PtHf3S3Se5 (space group No. 156), +1% (0001) biaxial strain; rev-vdW-DF2; calculated band gap: 0.25 eV